DFT results

compound & symmetry & method & result \\
\hline
MgCu$_4$ZnIn$_2$ & P4/mmm & DFT (r2SCAN) & In 5p orbital occupancy per atom 3.3; barycentre of the filled part of the In 5p band referenced to the Fermi energy -3.62 eV \\
orthorhombic BaCuPo2O7 & No. 40 & DFT (r2SCAN) & hole effective mass along the c axis 0.86 m₀; effective mass of holes in the a direction 1.4 m₀ \\